When a Si atom (in H5Si2; bonded to 3 H and Si) of reacted Si2H6 (split into H5Si2 (on O) and H (on Si)) on dehydrated amorphous SiO2 surface exposing strained silicon atoms and bearing 1.4 free OH groups per square nanometer (coverage 0.69 × 10¹⁴ cm⁻²) is calculated with r²SCAN ΔSCF on r²SCAN+rVV10 geometries (remark: not checked against measurements; one small patch, and a learned potential made the glass; the surface is metastable, as it has a lower form; other products may be lower), the Si 2p3/2 core-level shift (CLS) from the line of Si with bonds to 3 H and to Si in gas-phase Si2H6 is -0.77 eV, the initial-state contribution to the Si 2p3/2 core-level shift relative to Si bonded to 3 H and Si in gas-phase Si2H6 is 0.06 eV and the relaxation contribution to the Si 2p3/2 chemical shift, referenced to silicon bonded to 3 H and one Si in the free Si2H6 molecule is -0.83 eV.
We ran RPBE ΔSCF on r²SCAN+rVV10 geometries on a Si atom (bonded to O and 3 C) of intact adsorbed SiMe3(OMe) on Mo(110), with half a layer of O in threefold hollows (2×1) (coverage 0.89 per nm²) (remark: not checked against measurements; at best metastable, as a reacted form is lower; the hole is probably overscreened in this small cell) and found that its core-level Si 2p3/2 binding-energy shift (relative to Si bonded to O and 3 C in gaseous SiMe3(OMe), after adding the adsorbate-free surface's work function) is 0.03 eV.
When a Si atom (bonded to N and 3 C; one of 2 alike) of intact adsorbed SiMe3(NHSiMe3) on clean (0001)-oriented α-Al2O3 surface (coverage 0.73 × 10¹⁴ cm⁻²) is calculated with HSE06 ΔSCF on r²SCAN+rVV10 geometries (remark: not checked against measurements), the core-level Si 2p3/2 binding-energy shift (relative to Si bonded to N and 3 C in gaseous SiMe3(NHSiMe3)) is 0.39 eV.
When a Si atom (in SiH2; bonded to 2 H, and to 2 Ru of the surface) of reacted SiH4 (split into SiH2 (on Ru) and 2 × H (on Ru)) on bare RuAl (110) substrate (coverage 1.00 × 10¹⁴ cm⁻²) is calculated with PBEsol ΔSCF on r²SCAN+rVV10 geometries (remark: not checked against measurements; other products may be lower), the ΔE_B(Si 2p3/2) relative to Si bound to 4 H in SiH4(g), with the adsorbate-free work function φ added to the Fermi-referenced E_B is -3.44 eV.
When a Si atom (in C4H12NSi; bonded to 2 H and N, and to N of the surface) of the adsorbed product of the step N-H* + SiH2(NHtBu)2 → N-SiH2(NHtBu)* + tBuNH2 on β-Si3N4(0001) (6.0 NH2/nm², 6.0 NH/nm²) (coverage 0.67 × 10¹⁴ cm⁻²) is calculated with HSE06 ΔSCF on r²SCAN+rVV10 geometries (remark: not checked against measurements; the product may have lower forms), the core-level Si 2p3/2 binding-energy shift (relative to Si bonded to 2 H and 2 N in gaseous SiH2(NHtBu)2) is -1.16 eV.
We ran HSE06 ΔSCF on r²SCAN+rVV10 geometries on a Si atom (in C3H9Si; bonded to 3 C, and to O of the surface) of reacted SiMe3Cl (split into C3H9Si (on O) and Cl (on Hf)) on fluorinated monoclinic HfO2(001) surface with 7.6 bridging F atoms per nm² (coverage 0.95 × 10¹⁴ cm⁻²) (remark: not checked against measurements; one of several forms of this termination; the surface is metastable, as it has a lower form; other products may be lower) and found that its shift of the silicon 2p3/2 binding energy from that of silicon bonded to 3 C and one Cl in trimethylsilyl chloride vapour is -0.49 eV.
When a Si atom (bonded to 2 H, and to Co and Si of the surface) of intact adsorbed SiH2 on bare CoSi2(111), ending in a Si-Co-Si trilayer (coverage 0.91 per nm²) is calculated with r²SCAN ΔSCF on r²SCAN+rVV10 geometries (remark: not checked against measurements), the ΔE_B(Si 2p3/2) relative to Si bound to 2 H in SiH2(g), with the adsorbate-free work function φ added to the Fermi-referenced E_B is -3.75 eV, the initial-state (IS) shift of the Si 2p3/2 core-electron binding energy from that of Si attached to 2 H in gaseous SiH2, corrected by adding the adsorbate-free surface's work function is 0.49 eV and the Si 2p3/2 binding-energy shift due to final-state effects, relative to silicon bonded to 2 hydrogen atoms in gaseous SiH2, after adding the work function of the surface without adsorbates is -4.24 eV.
We ran RPBE ΔSCF on r²SCAN+rVV10 geometries on a Si atom (bonded to N and 3 C) of intact adsorbed SiMe3(NMe2) on distorted cubic TaN(100) without adsorbates (coverage 0.65 × 10¹⁴ cm⁻²) (remark: not checked against measurements; the thin slab distorts; the surface is metastable, as it has a lower form; the slab is probably too thin, so it may be 0.4 eV off; at best metastable, as a reacted form is lower; the hole is probably overscreened in this small cell) and found that its core-level Si 2p3/2 binding-energy shift (relative to Si bonded to N and 3 C in gaseous SiMe3(NMe2), after adding the adsorbate-free surface's work function) is -0.23 eV.
We ran PBEsol ΔSCF on r²SCAN+rVV10 geometries on a Si atom (bonded to 2 H, and to 2 Si of the surface) of intact adsorbed SiH2 on bare Si(100) in the p(2×2) buckled-dimer reconstruction (coverage 0.85 × 10¹⁴ cm⁻²) (remark: not checked against measurements) and found that its E_B(Si 2p3/2) − E_B(Si 2p3/2 of Si bonded to 2 H in gas-phase SiH2) is -3.64 eV.
When a Si atom (in C6H18N3Si; bonded to 3 N, and to O of the surface) of reacted SiH(NMe2)3 (split into C6H18N3Si (on O) and H (on Ga)) on amorphous InGaZnO4 surface with OH at an areal density of 6.9 nm⁻² (coverage 0.86 × 10¹⁴ cm⁻²) is calculated with HSE06 ΔSCF on r²SCAN+rVV10 geometries (remark: not checked against measurements; one small patch, and a learned potential made the glass; the surface is metastable, as it has a lower form; other products may be lower), the core-level Si 2p3/2 binding-energy shift (relative to Si bonded to H and 3 N in gaseous SiH(NMe2)3) is 0.28 eV.
We ran PBEsol ΔSCF on r²SCAN+rVV10 geometries on a Si atom (in C3H9Si; bonded to 3 C, and to S of the surface) of the adsorbed product of the step S-H* + SiMe3(NMe2) → S-SiMe3* + HNMe2 on Ge(100)-2×1 surface saturated with H–Ge–Ge–SH dimers, all oriented the same way within a row (coverage 0.78 × 10¹⁴ cm⁻²) (remark: not checked against measurements; the product may have lower forms) and found that its Si 2p3/2 binding energy shift with respect to Si bound to one N and 3 C in gaseous (dimethylamino)trimethylsilane is -0.48 eV.
We ran r²SCAN ΔSCF on r²SCAN+rVV10 geometries on a Si atom (in ClSi; bonded to Cl, and to 3 Ru of the surface) of reacted SiCl2 (split into ClSi (on Ru) and Cl (on Ru)) on adsorbate-free Ru(0001) (coverage 0.99 × 10¹⁴ cm⁻²) (remark: not checked against measurements; other products may be lower) and found that its ΔE_B(Si 2p3/2) relative to Si bound to 2 Cl in SiCl2(g), with the adsorbate-free work function φ added to the Fermi-referenced E_B is -4.83 eV, its initial-state (IS) shift of the Si 2p3/2 core-electron binding energy from that of Si attached to 2 Cl in gaseous SiCl2, corrected by adding the adsorbate-free surface's work function is -0.87 eV and its Si 2p3/2 binding-energy shift due to final-state effects, relative to silicon bonded to 2 chlorine atoms in gaseous SiCl2, after adding the work function of the surface without adsorbates is -3.96 eV.